{"formula": "orthorhombic Ta-Nb-Co-Cu compound TaNbCo3Cu", "sg": "Amm2", "xc": "r²SCAN", "DOS within ~0.4 eV of EF [states/eV per atom]": 1.273}
{"formula": "monoclinic Ti11SbAl4C8", "sg": "Pm", "case": "closely spaced impurity pair", "xc": "r²SCAN", "DOS within ~0.4 eV of EF [states/eV per atom]": 0.345, "binding energy Eb of the defect pair (negative for attraction) [eV]": 0.165}
{"formula": "hexagonal strontium calcium antimonide (Sr3Ca2Sb3)", "sg": "P6_3/mcm", "case": "neutral antisite strontium on the calcium sublattice, 32-atom supercell", "xc": "r²SCAN", "DOS within ~0.4 eV of EF [states/eV per atom]": 0.282}
{"formula": "tetragonal Ni-Fe compound Ni3Fe", "sg": "P4/nmm", "xc": "MS-B86bl", "DOS within ~0.4 eV of EF [states/eV per atom]": 0.999, "spin polarization ratio near the Fermi energy [%]": -63.82, "max. atomic spin moment ms [μB]": 2.701, "measured": "Fe0.25Ni0.75 (Pm-3m): ordered moment 3.1 μB (single crystal, for Fe, 300 K, atomically ordered, neutron scattering)"}
{"formula": "Sc2IrNi3", "sg": "R-3m", "case": "neutral Sc vacancy, 24-atom cell", "xc": "GGA-PBEsol", "DOS within ~0.4 eV of EF [states/eV per atom]": 0.881}
{"formula": "monoclinic Cd-Ir-Al-Sn compound Cd2Ir2Al3Sn", "sg": "Cm", "xc": "vdW-DF-C09", "DOS within ~0.4 eV of EF [states/eV per atom]": 0.345}
{"formula": "rhombohedral Mg-Rh-Au-Ag compound Mg4RhAu2Ag", "sg": "R-3m", "case": "calcium atom occupying a magnesium lattice site (next to 3 Ag, 4 Au, 6 Mg and 1 Rh), 1-in-16 replacement", "xc": "MS0", "DOS within ~0.4 eV of EF [states/eV per atom]": 0.340}
{"formula": "orthorhombic tantalum molybdenum nitride (TaMo4N5)", "sg": "Amm2", "case": "neutral nitrogen vacancy (site 2 of 5), 50-atom supercell", "xc": "GGA-PBEsol", "DOS within ~0.4 eV of EF [states/eV per atom]": 0.457}
{"formula": "Pd7ZnAs2Te2", "sg": "I4/mmm", "xc": "MS-B86bl", "DOS within ~0.4 eV of EF [states/eV per atom]": 0.409}
{"formula": "monoclinic Y-Ru-Bi compound Y3Ru4Bi", "sg": "C2/m", "xc": "MS-B86bl", "DOS within ~0.4 eV of EF [states/eV per atom]": 0.619}
{"formula": "hexagonal yttrium rhodium silicide (YRh6Si4)", "sg": "P-6m2", "case": "platinum atom occupying a rhodium lattice site (4-fold site), 1-in-18 replacement", "xc": "HISS", "DOS within ~0.4 eV of EF [states/eV per atom]": 0.242}
{"formula": "Zr7C2N5", "sg": "C2/m", "case": "neutral H interstitial, 42-atom cell", "xc": "GGA-PBEsol", "DOS within ~0.4 eV of EF [states/eV per atom]": 0.284}